Formula; Space group; Functional; ρλ along the worst axis [×10⁻¹⁶ Ω m²]
tetragonal Zn-Ga-Al compound ZnGaAl2; P4/mmm, No. 123; DFT-r2SCAN; 6.22
tetragonal Ca-Y-Cu compound CaY2Cu2; P4/mbm, No. 127; DFT-r2SCAN; 23.6